Simulation summary

crystal, space group, system, functional, result
Cu2InGaS4, I-4, "Sn on In's site, in the growth that favours it most", r2SCAN with HSE06 band edges, formation energy at the VBM for charge state +1 -0.34 eV; formation energy at the VBM for charge state 0 0.91 eV; formation energy at the VBM for charge state -1 2.47 eV
CdAl₄As₄Se, R3m, "C substituting for As (CAs), 3a site (0, 0, 0.85), most favorable growth conditions for the defect", r2SCAN with HSE06 band edges, formation energy at the VBM for charge state 0 2.22 eV; formation energy at the VBM for charge state -1 2.31 eV